normal spinel magnesium aluminum oxide, -1% [001] uniaxial strain | HSE06@PBE | calculated band gap: 7.09 eV
ZnBa in Pm-3m | DFT-PBEsol | volume: 31.8 Å³/atom
galena (lead sulphide), rock-salt (B1) input geometry | DFT-PBEsol | longitudinal speed of sound in a polycrystal: 3.677 km/s | transverse speed of sound in a polycrystal: 2.072 km/s | elastic Debye temperature: 232.7 K [observed: longitudinal speed of sound 3.75 km/s (298 K), transverse speed of sound 1900 m/s (300 K, ultrasonic pulse-echo), Debye temperature 229 K (from elastic constants)]
C15 Mo2Zr in Fd-3m, at p = 5 GPa | DFT (r2SCAN) | density of states within about 0.2 eV of the Fermi level: 0.503 states/eV per atom | Drude plasma energy (mean over directions): 5.226 eV | resistivity times mean free path, ρλ (mean over directions): 11.64 10⁻¹⁶ Ω m²
Pt2Sr in Fd-3m | DFT (r2SCAN) | electron-phonon coupling constant λ: 0.537 | electrons' mean free path at 300 K: 5.796 nm
half-Heusler PtScSb in F-43m | PET-OMAD-S (machine-learned potential) | volume: 21.0 Å³/atom
AlMo2Ti in P4/mmm | DFT (r2SCAN) | resistivity from phonons at 300 K (in the basal plane): 40.40 μΩ cm | resistivity from phonons at 300 K (along c): 9.205 μΩ cm | electron-phonon coupling constant λ: 0.387 | electrons' mean free path at 300 K: 6.297 nm
ZrPtGe in F-43m | GW (G0W0 from PBE) | calculated band gap: 1.51 eV
InBN2 in P-4m2 | DFT-PBEsol | lowest optical phonon at the zone centre (negative if imaginary): 243.6 cm⁻¹
In3P2Sb in I-4m2 | PET-OMAD-S (machine-learned potential) | shear modulus (Hill average): 23.31 GPa | Young's modulus (Hill average): 61.17 GPa | elastic constant C11: 89.69 GPa | elastic constant C12: 27.46 GPa | elastic constant C13: 44.77 GPa | elastic constant C33: 75.29 GPa
graphite (carbon) in P6_3/mmc, -1.5% [11-20] uniaxial strain | DFT-PBE | calculated band gap: 0.00 eV [observed: unstrained C (graphite, P63/mmc): band gap 0.0 eV (0 K)]
InCuAu in F-43m, fixed AuAgIn cell | DFT (LDA) | density of states within about 0.2 eV of the Fermi level: 0.416 states/eV per atom | mean Fermi velocity: 10.41 10⁵ m/s